Computed values

A S-for-I substitution (SI) in monoclinic BaTeI (C2/m) (1 out of 10) was studied in r2SCAN (remark: doubtful: the cells may be in different spin or electronic states, so their differences needn't come from the stated change), where its calculated widest gap in the density of states around EF equals 1.109 eV.
Within r²SCAN+SOC, the tetragonal CuAuSrGe2(100) surface (I-4m2) (8.7-Å-thick slab) is found to have a WF of 3.98 eV.
C15 HfCo2 (Fd-3m) was studied in PBEsol, where its electronic DOS in a window of about ±0.4 eV centered on the Fermi energy equals 1.285 states/eV per atom and its largest local spin magnetic moment μ_spin equals 0.039 Bohr magnetons.
An isolated sheet of monoclinic CoMnO4 (C2/m) (N = 2 layers) was studied in r2SCAN, where its magnetization M equals 0.67 μB/atom.
Within r²SCAN+D3(BJ)-ATM+SOC, the (100) surface of Rb5H3Cl2 (C2/m) (18.7 Å film) is found to have a calculated direct band gap of 2.803 eV.
tetragonal Al2SiS (I-42d) was studied in PET-OMat-S (machine-learned potential), where its formation enthalpy equals -0.36 eV atom⁻¹.
Ag2CuSnS4 (I-4) was studied in HSE06, where its electronic DOS in a window of about ±0.4 eV centered on the Fermi energy equals 0.510 states/eV per atom.
the trigonal Sn2Zn2CaSr(11-20) surface (P3m1) (9.3-Å-thick slab) was studied in PBEsol, where its avg. NN distance rNN equals 2.827 Å, its film thickness t from the outermost nuclear positions equals 7.290 Å and its closest atom–atom distance equals 2.678 Å.
Within PBEsol, orthorhombic WCr2MnO8 (Cmmm) (remark: not the ground state) is found to have an electronic DOS in a window of about ±0.4 eV centered on the Fermi energy of 0.438 states/eV per atom, a degree of spin polarisation around EF of 44.99 % and a largest local spin magnetic moment μ_spin of 2.773 Bohr magnetons.
the monoclinic Zn3NiY(010) surface (P21/m) (8.0-Å-thick slab) was studied in HSE06, where its calculated bandgap equals 0.00 eV.
Within HSE06, a neutral native Hf interstitial (Hf_{i}) in tetragonal MoHf5Si4 (P4/m) (relative to the pure elements, supercell of 30 atoms) (remark: doubtful: it includes the strain energy of another functional's geometry) is found to have an E_form of 4.76 eV.
Within PBEsol, rhombohedral AlZn2AgLa4 (R-3m) is found to have an electronic DOS in a window of about ±0.4 eV centered on the Fermi energy of 0.923 states/eV per atom.
Within r2SCAN, triclinic PdIrTa10 (P-1) is found to have an electronic DOS in a window of about ±0.4 eV centered on the Fermi energy of 0.640 states/eV per atom, an arithmetic mean of the Voigt and Reuss shear moduli of 82.75 GPa, an E_Hill of 220.9 GPa, a mixing energy relative to Ta5Pd and Ta5Ir in the C2/m structure of -2.672 meV atom⁻¹, a VRH Poisson's ratio of 0.335 and a longitudinal sound speed in the polycrystalline material of 4.452 km s⁻¹.
orthorhombic AuSrP (Cmc21) was studied in PBEsol (remark: doubtful: the gap is so narrow that the bands may be crossed or inverted), where its calculated bandgap equals 0.06 eV.
rhombohedral InBP2 (R3m) was studied in r2SCAN, where its electronic DOS in a window of about ±0.4 eV centered on the Fermi energy equals 0.060 states/eV per atom.
the β-diniobium carbide(11-20) surface (P-31m) (5.4-Å-thick slab) was studied in r²SCAN+SOC (remark: doubtful: it includes the strain energy of another functional's geometry), where its surface formation energy equals 3.32 J/m^2.